When rhombohedral IrZnBr6 in R-3, rhombohedral is calculated with r²SCAN, the unit-cell edge length a is 6.383 Å, the c-axis length is 17.15 Å, the calculated density is 6.067 g/cm3 and the average nearest-neighbor distance ⟨d_NN⟩ is 2.507 Å.

When Cs2Sr2PAs in P4mm is calculated with PBEsol+D3(BJ), the computed smallest direct gap is 1.409 eV.

We ran MACE-MPA-0 (machine-learned potential) on CoPd2PtTe6 in R-3 (remark: without LO-TO splitting) and found that its top zone-centre optical mode is 181 cm^-1.

We ran PET-OMat-S (machine-learned potential) on tetragonal NiCo3 in I4/mmm, tetragonal and found that its stiffness matrix element C44 is 141.9 GPa, its polycrystalline Poisson's ratio ν (Hill average) is 0.271, its polycrystalline P-wave velocity is 5.784 km/s, its polycrystalline transverse sound velocity is 3.244 km/s and its θ_D^el is 485.9 K.

When C17H15AsO4 in P1 is calculated with HSE06+D3(BJ) (remark: doubtful), the electron effective mass is 2.80 m₀.

When ZrAg5 in P4/mmm is calculated with TPSS, the volume per atom is 17.8 Å3/atom.

We ran LDA on cubic CdBaNaSb in F-43m, cubic (remark: doubtful) and found that its hole effective mass (harmonic mean over directions) is 0.740 m₀.

We ran PET-OMat-S (machine-learned potential) on tetragonal Zn5NiTi2 in I4/mmm, tetragonal (-1% (110) biaxial strain) and found that its volume per atom is 14.2 Å3/atom.

When Ga8P7Sb in I-42m is calculated with HSE06 (remark: doubtful: it includes the strain energy of another functional's geometry), the formation energy from the elements is -0.44 eV per atom.

When tetragonal Ga2S2Te in I41md, tetragonal (-0.5% uniaxial strain parallel to [100]) is calculated with r²SCAN (remark: doubtful), the hole effective mass (harmonic mean over directions) is 1.683 m₀.

When monoclinic AuSrSe2 in C2/m, monoclinic is calculated with PBEsol, the formation energy from the elements is -1.00 eV per atom.

We ran r²SCAN+rVV10 on trigonal NiCo2Ti3Si3 in P3m1, trigonal and found that its mean density of states in a window of roughly ±0.2 eV centred on E_F is 0.605 states/eV per atom.

When α-MoB2 (-3% (11-20) biaxial strain) is calculated with HSE06, the mean density of states in a window of roughly ±0.2 eV centred on E_F is 0.369 states/eV per atom, the average Fermi velocity is 8.282 10⁵ m/s, the energy relative to the unstrained structure is 34.69 meV atom⁻¹ and the avg. in-plane stress (+ = tension) is -22.23 GPa.

We ran PET-OMAD-S (machine-learned potential) on tetragonal Ru2MoNb3 in P4/mmm, tetragonal and found that its volume per atom is 15.8 Å3/atom.

We ran TASK on trigonal GaInB2N4 in P3m1, trigonal and found that its hole effective mass (harmonic mean over directions) is 0.658 m₀ and its optical transition energy (median) is 9.299 eV.

When monoclinic VMgF6 in C2/m, monoclinic (+1% (100) biaxial strain) is calculated with PBEsol (remark: doubtful: the gap is so narrow that the bands may be crossed or inverted), the computed bandgap energy is 0.04 eV.